First-principles data

Crystal & Space group & System & Functional & Surface energy σ [J/m²] \\
\hline
TlMg7RhSn15O40 & Pm & (120) surface & DFT-r2SCAN & 0.92 \\
Cu3Be5Fe2O5 & P3m1 & (11-21) surface & DFT-r2SCAN & 1.63 \\